B₂NAs in P-4m2, No. 115; rev-vdW-DF2; average volume per atom 9.7 A^3/atom
Zr₂TiC₃ (zirconium titanium carbide) in I4/mmm, No. 139; DFT (LDA); average volume per atom 11.6 A^3/atom
potarite (PdHg) in P4/mmm, No. 123; DFT (PBEsol); elastic modulus C13 136.8 GPa; elastic modulus C33 168.7 GPa; elastic modulus C44 62.42 GPa; Hill-averaged Poisson ratio 0.381; polycrystalline longitudinal sound velocity 3.631 km s⁻¹; transverse wave speed cT in a polycrystalline solid 1.592 km s⁻¹
TaNbB2 in P-6m2; DFT (r2SCAN); product of resistivity and electron mean free path along the c direction 24.80 10⁻¹⁶ Ω m²
rutile SnO₂ in P4₂/mnm, No. 136; PW91; computed bandgap 0.69 eV [measured: band gap 3.5 eV (n-type electrode)]
zinc-blende BeSe in F-43m, No. 216; DFT (PBEsol); elastic modulus C44 66.91 GPa; Hill-averaged Poisson ratio 0.225; polycrystalline longitudinal sound velocity 5.914 km s⁻¹; transverse wave speed cT in a polycrystalline solid 3.523 km s⁻¹; Debye temperature derived from elastic moduli 452.5 K
Zr₂TiN₃ (zirconium titanium nitride) in P-3m1, No. 164; DFT (PBEsol); electronic DOS in a window of about ±0.2 eV centered on the Fermi energy 0.338 states/eV per atom; c-axis Drude plasma frequency 7.398 eV; direction-averaged ρλ 8.129 10⁻¹⁶ Ω m²; ρλ figure of merit for basal-plane transport 8.237 10⁻¹⁶ Ω m²; product of resistivity and electron mean free path along the c direction 7.920 10⁻¹⁶ Ω m²
TiTa₂NbGe₄ (titanium tantalum niobium germanide) in I-4m2, No. 119; DFT (PBEsol); average volume per atom 17.4 A^3/atom
AgAl4 in I4/mmm; DFT (PBEsol); mass density 4.426 g/cm3; avg. NN distance rNN 2.815 Å; lattice constant a 2.884 Å; c lattice constant 19.48 Å; mean distance d_avg of the 12 nearest atoms from the Ag site 2.835 Å
w-BN, at 8 gigapascals; DFT (PBEsol); lattice constant a 2.526 Å; c lattice constant 4.178 Å; mass density 3.571 g/cm3; avg. NN distance rNN 1.550 Å; minimum distance from N to its nearest neighbors 1.550 Å; longest N bond length in the first coordination shell 1.564 Å [measured: BN (w-BN, P63mc) at ambient pressure: a = 2.55, c = 4.213 Å (298 K, X-ray structural analysis); BN (wurtzite, P63mc) at ambient pressure: density 3.487 g/cm³]
ZnGeN₂ in R-3m, No. 166; DFT (PBEsol); enthalpy of formation 0.06 eV per atom
A-type La₂O₃, at 6 gigapascals; DFT (PBEsol); lattice constant a 3.880 Å; c lattice constant 5.855 Å; mass density 7.086 g/cm3; avg. NN distance rNN 2.394 Å; minimum distance from La to its nearest neighbors 2.331 Å; longest La bond length in the first coordination shell 2.649 Å [measured: La2O3 (P-3m1) at ambient pressure: density 6.51 g/cm³ (theoretical full density); La2O3 (hexagonal A-type, P-3m1) at ambient pressure: a = 3.938, c = 6.128 Å]